First-principles data

Compound & Symmetry & Theory & Remark & Heat of formation [eV atom⁻¹] & observed \\
\hline
strontium aluminum niobate & P4/mmm, no. 123 & DFT (LDA) & - & -3.41 & - \\
tantalum(IV) iodide & P4/mcc, no. 124 & MACE-MPA-0 (machine-learned potential) & - & -0.51 & - \\
GeSiTiZr & Pmm2, no. 25 & DFT-PBE & - & -0.53 & - \\
MoRe3S4Se4 & Pm, no. 6 & PET-OMat-S (machine-learned potential) & doubtful: it includes the strain energy of another functional's geometry & -0.37 & - \\
Pd2PSb2Br & P21 & LAK & doubtful: it includes the strain energy of another functional's geometry & -0.25 & - \\
Ba-Zn-Bi compound Ba2ZnBi2 & Ibam, no. 72 & RPBE & doubtful: it includes the strain energy of another functional's geometry & -0.73 & - \\
GST-124 & R3m, no. 160 & PET-OMAD-S (machine-learned potential) & doubtful: it includes the strain energy of another functional's geometry & -0.11 & GeSb2Te4 (phase not stated): formation enthalpy = -92 kJ/mol \\
AsIn3P2 & Imm2, no. 44 & DFT-PBEsol & - & -0.20 & - \\